{"compound": "Ba3Pd4Zn4", "space_group": "I-43m", "system": "(001) surface, 7.9 Å film", "method": "MACE-MPA-0 (machine-learned potential)", "surface formation energy [J m-2]": 0.75}
{"compound": "tungsten diarsenide (WAs₂)", "space_group": "C2/m", "system": "(010) slab, 8.2 Å slab", "method": "r2SCAN", "E_vac − EF [eV]": 4.89}